Simulation summary

Q: What does DFT (r2SCAN) give for Hg_Zn in tetragonal Sc3Cu2Zn (P4/mmm, #123) (1-in-4 replacement)?
A: The energy of substitution is -0.17 eV.

Q: What does DFT (r2SCAN) give for Ti substituting for Co in B2 CoFe (Pm-3m) (1 in 16) (remark: doubtful)?
A: The energy of substitution is 0.31 eV.